film of CaO(100) on RuSi(100)
functional: r2SCAN+rVV10
work of separation: 1.47 J/m²
shortest distance across: 2.26 Å
interface dipole: -1.88 eV

Cmcm ScGe2(010) on Im-3m W(111), fit 4
functional: r2SCAN+rVV10
work of separation: 4.39 J/m²
shortest distance across: 2.48 Å
contact potential: 0.864 eV

film of Mo<sub>2</sub>N(001) on GaGeTe(0001)
functional: r2SCAN+rVV10
remark: this method failed a lab check: work of separation
work of separation: 0.880 J/m²

Pna21 ZnSiN2(100) on Pm-3m Ca3BiN(100)
functional: r2SCAN+rVV10
work of separation: 1.72 J/m²
shortest distance across: 1.70 Å
interface dipole: 0.941 eV

film of SrCu<sub>2</sub>O<sub>2</sub>(100) on ZnSnF<sub>6</sub>(01-12)
functional: r2SCAN+rVV10
work of separation: 0.438 J/m²
shortest distance across: 2.01 Å
interface dipole: -1.94 eV

film of Sn(100) on LaLuO<sub>3</sub>(100)
functional: r2SCAN+rVV10
remark: this method failed a lab check: work of separation
work of separation: 0.949 J/m²

film of Rb<sub>2</sub>Te(111) on CuGaS<sub>2</sub>(101)
functional: r2SCAN+rVV10
work of separation: 0.286 J/m²
shortest distance across: 2.51 Å
interface dipole: -1.34 eV

film of TiAl<sub>3</sub>(101) on Ge<sub>4</sub>As<sub>2</sub>Te<sub>7</sub>(0001)
functional: r2SCAN+rVV10
remark: this method failed a lab check: work of separation
work of separation: 1.36 J/m²

R-3m Ba2NF(10-14) on P-4m2 InGaP2(001) [zincblende (100)]
functional: r2SCAN+rVV10
work of separation: 1.29 J/m²
shortest distance across: 1.84 Å
interface dipole: -2.11 eV

Pm-3m MgPd(100) on P63mc CdS(11-20)
functional: r2SCAN+rVV10
remark: this method failed a lab check: work of separation
work of separation: 1.42 J/m²

film of cubic ZnS(110) on ScN(100)
functional: r2SCAN+rVV10
work of separation: 0.606 J/m²
shortest distance across: 2.12 Å
interface dipole: 1.59 eV

Fm-3m NaBr(110) on Pm-3m BaSnO3(110), fit 3
functional: r2SCAN+rVV10
work of separation: 1.01 J/m²
shortest distance across: 2.13 Å
interface dipole: -1.25 eV

Fm-3m AgBr(100) on Fm-3m PbS(100)
functional: r2SCAN+rVV10
work of separation: 0.768 J/m²
shortest distance across: 2.61 Å
interface dipole: 1.04 eV

Ta(110) on TiO2-ended SrTiO3(001) (cubic perovskite structure)
functional: r2SCAN+rVV10
remark: this method failed a lab check: a work of adhesion's change between two substrates
work of separation: 2.73 J/m²
work of adhesion (at most twice the metal's surface energy): 2.73 J/m²
contact angle: 92.6 degrees

Im-3m Li(110) on Fm-3m Fe3Si(111), fit 2
functional: r2SCAN+rVV10
work of separation: 2.34 J/m²
shortest distance across: 2.47 Å
contact potential: -1.60 eV

film of hexagonal GaN(10-10) on ZnGeN<sub>2</sub>(100)
functional: r2SCAN+rVV10
work of separation: 3.93 J/m²
shortest distance across: 1.89 Å
interface dipole: -0.157 eV

Im-3m Na(110) on Cmcm CaTi2O4(001)
functional: r2SCAN+rVV10
work of separation: 0.745 J/m²
shortest distance across: 2.29 Å
contact potential: 0.118 eV

film of rhombohedral MoS<sub>2</sub>(0001) on BaMg<sub>2</sub>P<sub>2</sub>(0001)
functional: r2SCAN+rVV10
work of separation: 0.481 J/m²
shortest distance across: 2.79 Å
interface dipole: 1.00 eV

film of MnIr(101) on MgCN<sub>2</sub>(01-12)
functional: r2SCAN+rVV10
remark: this method failed a lab check: work of separation
work of separation: 0.815 J/m²

film of CuInTe<sub>2</sub>(110) on LaP(100), lattice match 2
functional: r2SCAN+rVV10
work of separation: 0.790 J/m²
shortest distance across: 2.23 Å
interface dipole: 1.18 eV

film of TaMoN(001) on TiN(100)
functional: r2SCAN+rVV10
work of separation: 3.33 J/m²
shortest distance across: 2.13 Å
contact potential: -0.151 eV

film of Cu<sub>2</sub>MgSiS<sub>4</sub>(110) on AgScO<sub>2</sub>(01-12)
functional: r2SCAN+rVV10
work of separation: 0.754 J/m²
shortest distance across: 2.07 Å
interface dipole: 1.06 eV

Fm-3m Al(111) on Pm-3m Ca3PN(100), fit 4
functional: r2SCAN+rVV10
remark: this method failed a lab check: work of separation
work of separation: 1.41 J/m²

film of Sn(110) on Mo<sub>2</sub>B(211), lattice match 2
functional: r2SCAN+rVV10
work of separation: 2.67 J/m²
shortest distance across: 2.36 Å
contact potential: -0.273 eV

film of InN(11-20) on AlAs(110)
functional: r2SCAN+rVV10
work of separation: 1.52 J/m²
shortest distance across: 1.85 Å
interface dipole: -0.732 eV

P63/mmc AgAlO2(10-10) on Fd-3m Ge(110)
functional: r2SCAN+rVV10
work of separation: 0.776 J/m²
shortest distance across: 1.95 Å
interface dipole: -0.285 eV

I4/mmm MoSi2(110) on P63/mmc InSe(0001)
functional: r2SCAN+rVV10
remark: this method failed a lab check: work of separation
work of separation: 0.600 J/m²

film of hexagonal MoTe<sub>2</sub>(0001) on CrGeTe<sub>3</sub>(0001)
functional: r2SCAN+rVV10
work of separation: 0.301 J/m²
shortest distance across: 3.90 Å
interface dipole: -0.0638 eV

film of SrMg<sub>2</sub>As<sub>2</sub>(0001) on CsS(010)
functional: r2SCAN+rVV10
work of separation: 0.411 J/m²
shortest distance across: 2.57 Å
interface dipole: 0.657 eV

film of AlP(110) on Sc<sub>2</sub>O<sub>3</sub>(110)
functional: r2SCAN+rVV10
work of separation: 1.07 J/m²
shortest distance across: 1.76 Å
interface dipole: 2.15 eV

film of ScNi<sub>2</sub>(110) on LaYO<sub>3</sub>(100)
functional: r2SCAN+rVV10
remark: this method failed a lab check: work of separation
work of separation: 2.07 J/m²

Fd-3m HfW2(110) on Fm-3m Cs2ZrCl6(110)
functional: r2SCAN+rVV10
remark: this method failed a lab check: work of separation
work of separation: 1.08 J/m²